Simulation summary

## O–V pair (neutral atoms, isolated), lowest electronic state found, the interaction energy over the bare nuclei's repulsion
scalar-relativistic r²SCAN results
remark: not checked against measurements
screening function (0.4 Å apart): 0.121
screening function (0.45 Å apart): 0.0995
screening function (0.5 Å apart): 0.0805
screening function (0.6 Å apart): 0.0507

## Ti3P-type Nb3Si (P42/n)
rev-vdW-DF2 results
remark: not checked against measurements
harmonic free energy of formation at 200 °C: -0.397 eV/atom
harmonic free energy of formation at 300 °C: -0.392 eV/atom
harmonic free energy of formation at 400 °C: -0.387 eV/atom

## AlN (wurtzite), Gd content 33.3% of cation sites, (0001) film at -1% biaxial strain, one quasi-random Al32Gd16N48 cell, single domain
r²SCAN+rVV10 results
remark: not checked against measurements
elastic constant C11: 248 GPa
elastic constant C12: 132 GPa
elastic constant C13: 124 GPa
elastic constant C33: 251 GPa
elastic constant C44: 60 GPa

## gaseous B(NH2), name: amidoboron
PBE0-D3(BJ)//ωB97X-D3(BJ) results
vertical ionization energy: 8.87 eV

## orthorhombic TiSi2 (titanium disilicide) (Cmcm, no. 63), free-standing (001) nanofilm (thickness 0.53 nm), 3 atomic layers
PBEsol on rescaled r²SCAN geometries results
remark: not checked against measurements
excess energy over the bulk crystal (0 K): 0.640 eV/atom
excess energy per nominal surface area (0 K): 1.96 J/m²

## a free-standing (001) film of 6 cation layers cut from monoclinic (P21/c) ZrO2, with 1 × (3 O replaced by 2 N) on each face per 27 Å² cell
PBEsol on r²SCAN+rVV10 geometries results
remark: not checked against measurements
surface energy (mean of both faces, relative to the crystal and free NH3 and H2O at 0 K): 4.45 J/m2
energy relative to the bulk monoclinic (P21/c) phase and free NH3 and H2O at 0 K: 1243.5 meV per cation
energy change from the bare film (per 3 O replaced by 2 N, taking up NH3 and giving off H2O, negative if favorable): 4.869 eV
magnitude of the difference between its faces' vacuum levels: 0.00 eV

## amorphous MoO3 with 4.1 OH/nm² (model of the native oxide on Mo), reaction C2H5O* → C2H4O + H* at a full inhibitor layer of ethanol (bound by EtOH + OH* → C2H5O* + H2O; 3.4 per nm²), 1.46 nm² cell
transition-state theory on rev-vdW-DF2//r²SCAN+rVV10 results
remark: r2SCAN+rVV10 missed its lab check on layers' densities and losses; an upper limit; from a constrained structure, not a true saddle; one patch of a glass that a learned potential made; with estimated vibrations
Arrhenius activation energy of the forward reaction (250 °C): 1.06 eV
log10 of the rate constant of the forward reaction in s⁻¹ (250 °C): 3.2

## NbCl5 on an unpassivated Si(100) wafer surface, p(2×2) with buckled dimers, coverage 0.85 per nm², intact
r²SCAN+rVV10 results
remark: the gap nearly closes, so it's sensitive to the cell and method; at best metastable, as a reacted form is lower in r2SCAN+rVV10
shortest bond from adsorbate Cl to surface Si: 2.15 Å
largest change in Nb-Cl bond length on adsorption: 0.342 Å